[G0W0@ωB97X-D3(BJ)//ωB97X-D3(BJ)] gaseous FeI2, name: iron diiodide (remark: not checked against measurements): binding energy of occupied level 13 (counted from the highest, with levels of like energy grouped) = 20.9 eV, binding energy of occupied level 14 (counted from the highest, with levels of like energy grouped) = 21.2 eV
[G0W0@ωB97X-D3(BJ)//ωB97X-D3(BJ)] gaseous RhCp(CO)(NCMe), name: (acetonitrile)(carbonyl)(cyclopentadienyl)rhodium (remark: not checked against measurements): binding energy of occupied level 13 (counted from the highest, with levels of like energy grouped) = 16.5 eV, binding energy of occupied level 14 (counted from the highest, with levels of like energy grouped) = 17.2 eV, binding energy of occupied level 15 (counted from the highest, with levels of like energy grouped) = 17.6 eV, binding energy of occupied level 16 (counted from the highest, with levels of like energy grouped) = 17.6 eV, binding energy of occupied level 17 (counted from the highest, with levels of like energy grouped) = 17.8 eV, binding energy of occupied level 18 (counted from the highest, with levels of like energy grouped) = 22.1 eV